First-principles data

monoclinic Mn6Co6BP5 (P2_1/m, #11) / r2SCAN / ρ 7.10 g/cm³ / formation energy with respect to competing phases 23 meV atom⁻¹ / energy of cohesion 4.51 eV/atom / density of states at the Fermi level 0.31 per eV per atom
rhombohedral YO3H3 (R3c, #161) / a learned potential, which relaxed it where DFT didn't / MLFF-relaxed volume 10.68 Å³ per atom / MLIP formation energy of the MLIP-relaxed structure -2.123 eV/atom / MLIP hull distance at the MLIP-optimized geometry 71 meV atom⁻¹
NbTcB2 (Amm2) / r2SCAN / formation enthalpy -0.6 eV/atom
tetragonal Li3AuSe2 (P4_2/mcm, #132) / r2SCAN / volume per atom 20 Å³ per atom
trigonal Sc4Ag2ZnSn2 (P-3m1, #164), (01-11) surface / r2SCAN / surface energy per unit area 1.1 J m-2
ZrNi2Be3 (P6/mmm) / r2SCAN / formation enthalpy -0.4 eV/atom
orthorhombic LiMnSi2O6 (Cmce, #64) / r2SCAN+U / net magnetization 0.0 μ_B/atom
cubic Pa3Ni20B6 (Fm-3m, #225) / r2SCAN / net magnetization 0.0 μ_B/atom
orthorhombic LiScZrO4 (Pnma, #62) / r2SCAN / volume per atom 12 Å³ per atom
rhombohedral MnBO3 (R-3, #148) / r2SCAN+U / ρ 4.12 g/cm³
Hf6Ni7Be16 (Fm-3m) / r2SCAN / volume per atom 11 Å³ per atom
monoclinic BaBi3O5Cl (Cm, #8) / r2SCAN+rVV10 / net magnetization 0.0 μ_B/atom
orthorhombic Rb2S2 (Immm, #71) / HSEsol / formation enthalpy -1.0 eV/atom
tetragonal CsPt3In4 (P4/mmm, #123), without spin polarization / r2SCAN / ρ 9.22 g/cm³ / energy of cohesion 3.84 eV/atom / density of states at the Fermi level 0.44 per eV per atom
BaCrP (P4/nmm) / r2SCAN+rVV10 / calculated VBM–CBM gap 0.0 eV
orthorhombic HfTaSi (Fmmm, #69) / r2SCAN / net magnetization 0.0 μ_B/atom
orthorhombic IrSbSe (Pca2_1, #29) / HSE06 / calculated VBM–CBM gap 1.6 eV
HfNbN2 (P4/mmm), no spin / r2SCAN / calculated VBM–CBM gap 0.0 eV
tetragonal NaCoSi2O6 (P4_32_12, #96) / r2SCAN / net magnetization 0.0 μ_B/atom
NaRhF6 (R-3) / r2SCAN / calculated VBM–CBM gap 0.4 eV
tetragonal Ca3ZnN4 (P4/mmm, #123) / r2SCAN / highest magnetic moment on any atom 0.25 Bohr magnetons / magnetization 0.00 T / modulus of the electron spin polarization P(EF) 0.0 % / energetic preference for ferromagnetism over the lowest-lying alternative ordering -45 meV per magnetic atom
trigonal LuCuTe2 (P3m1, #156), compare: mixture / LDA / volume in the local-density approximation 25.38 Å³ per atom / LDA formation energy -0.792 eV/atom
orthorhombic VMnP (Pnma, #62) / r2SCAN / volume per atom 12 Å³ per atom
monoclinic TlSbS2 (P2_1/c, #14) / r2SCAN / net magnetization 0.0 μ_B/atom